rock-salt CaSe(110) slab [Fm-3m], 6.3 Å thick film
functional: DFT (PBE)
E<sub>surf</sub>: 0.84 J/m²

ZnMgO<sub>2</sub>(11-20) slab [R-3m], 7.6 Å thick film
functional: DFT (PBE)
E<sub>surf</sub>: 1.72 J/m²

CaSrF<sub>4</sub> [P4/mmm]
functional: DFT (PBEsol)
unit cell dimension a: 3.950 Å
length of lattice vector c: 5.624 Å
calculated density: 3.855 g/cm^3
⟨d<sub>NN</sub>⟩: 2.399 Å
shortest interatomic contact: 2.385 Å

wurtzite ZnSe(11-20) slab [P6<sub>3</sub>mc], 6.0 Å thick film
functional: DFT (PBE)
IP: 5.90 eV
experiment: ZnSe (F-43m): ionisation energy 6.7 eV (approximate value)

AgCa<sub>2</sub>Si(010) slab [Amm2], 5.9 Å thick film
functional: DFT (LDA)
theoretical E<sub>gap</sub>: 0.00 eV

tetragonal Pt<sub>2</sub>Si(100) slab, 9.9 Å thick film
functional: PET-OMat-S (machine-learned potential)
E<sub>surf</sub>: 1.45 J/m²

Sn<sub>3</sub>SeS<sub>5</sub> [R3], isolated sheet, thickness 1 layer
functional: PBE+D3(BJ)
⟨d<sub>NN</sub>⟩: 2.593 Å
geometric thickness (center to center of the outermost atoms): 3.116 Å
unit cell dimension a: 6.380 Å

Ge<sub>2</sub>As<sub>2</sub>Te<sub>5</sub> [P-3m1], neutral Te vacancy (VTe) (next to 3 As), supercell of 36 atoms
functional: DFT (r2SCAN)
remark: doubtful: the moment doesn't fit the electron count, so bands are partly filled on this k-mesh
total magnetic moment per cell: 1.558 Bohr magnetons
largest atomic spin magnetic moment: 0.194 Bohr magnetons

CuNi<sub>2</sub>(100) slab [I4/mmm], 4.9 Å thick film
functional: DFT (PBE)
work function Φ: 4.02 eV

orthorhombic SiP [Cmc21], sheet, 2 layers
functional: LAK
remark: doubtful
effective mass of electrons: 0.27 m_e

vacancy-ordered double perovskite PdRb<sub>2</sub>Cl<sub>6</sub>(111) slab, 11.4 Å thick film
functional: HSEsol
theoretical minimum vertical band gap: 2.532 eV

CdAg<sub>2</sub>NI [P4/mmm]
functional: SCAN
DOS within ~0.4 eV of E<sub>F</sub>: 0.088 states/eV per atom

ilmenite-type TiZnO<sub>3</sub>(0001) slab [R-3], 13.8 Å thick film
functional: DFT (r2SCAN)
IP: 6.59 eV

Co2TiSnO6 [R3]
functional: DFT (r2SCAN)
largest atomic spin magnetic moment: 2.617 Bohr magnetons
excess enthalpy over a mechanical mixture of R-3 CoTiO<sub>3</sub> and R-3 CoSnO<sub>3</sub>: 25.45 meV/atom

Ga<sub>2</sub>Te<sub>5</sub> [I4/m], neutral H interstitial (H<sub>i</sub>), 28-site supercell, μ_Te at the Te-rich limit
functional: PBEsol+D3
remark: doubtful: it includes the strain energy of another functional's geometry
defect formation energy: 0.90 eV

In<sub>2</sub>Y<sub>3</sub>N<sub>5</sub>(11-20) slab [R-3m], 6.9 Å thick film
functional: DFT (PBE)
E<sub>surf</sub>: 1.73 J/m²